Crystal & Space group & Case & Theory & Result \\
\hline
lanthanum yttrium oxide LaYO3 & P21/m & - & LDA & theoretical widest DOS gap near the Fermi level E_F 3.902 eV; theoretical energy separation between the highest filled and lowest empty states 3.902 eV \\
BaZnAsF & P4/nmm & (1 0 0) slab, thickness t = 8.4 Å & LDA & VBM depth below vacuum 3.8 eV \\